First-principles data

ZnSnO2 (space group Pm, monoclinic) was studied in rev-vdW-DF2, where its m_e* equals 0.42 m_e.

Within PBEsol, Al2O3 (space group R-3, rhombohedral) (uniaxial [0001] strain of +2%) is found to have a strain energy of 3.285 meV atom⁻¹ and a uniaxial stress (+ tensile, − compressive) of 6.219 GPa.

GeVCSn (space group P-4m2, tetragonal) was studied in PET-OMat-S (machine-learned potential), where its wavenumber of the lowest-lying optical phonon at the Brillouin zone centre (negative if imaginary) equals 34.36 cm-1.

Si2GeO6 (space group C222, orthorhombic) was studied in PBE (remark: doubtful: it includes the strain energy of another functional's geometry), where its ΔE_f equals -2.36 eV per atom.

Within r2SCAN, Ti2CoSi (space group F-43m, cubic) ((001) biaxial strain, ε = +2%) is found to have a largest local spin magnetic moment μ_spin of 1.418 μ_B.

Within PBEsol, FeCo3 (space group Cmmm, orthorhombic) ((001) biaxial strain, ε = +1.2%) is found to have an average volume per atom of 10.8 A^3/atom.

MgPbGe2N4 (space group Cm, monoclinic) (at p = 10 GPa) was studied in HSE06@PBE, where its theoretical E_g^dir equals 2.357 eV.

PdAu (space group R-3m) was studied in MACE-MPA-0 (machine-learned potential), where its average volume per atom equals 16.7 A^3/atom.

Within MACE-MPA-0 (machine-learned potential), IrPt7Si8 (space group Pm, monoclinic) is found to have a wavenumber of the lowest-lying optical phonon at the Brillouin zone centre (negative if imaginary) of 29.84 cm-1.

WRuIrCo (space group Pmmm, orthorhombic) was studied in optB88-vdW (remark: without LO-TO splitting), where its ω_max(Γ) equals 225 cm-1.

Within LDA, melonite (NiTe2) (remark: without LO-TO splitting) is found to have an ω_max(Γ) of 227 cm-1.

A 2D form of Sb2Te3 (+1% in-plane biaxial strain) was studied in PBE+D3(BJ), where its theoretical E_g^dir equals 0.857 eV.